DFT results

[PBE0-D3(BJ)] gas-phase reaction Y(tBu)3 → Y(tBu)2 + tBu: Y-C distance to the leaving ligand in the reactant = 2.335 Å, total Wiberg-Mayer bond order to the leaving ligand = 0.68, relaxed force constant of the bond that breaks = 146 N/m, Bader charge on the leaving ligand in the reactant = -0.64 e, electronic dissociation energy to unrelaxed fragments = 274 kJ/mol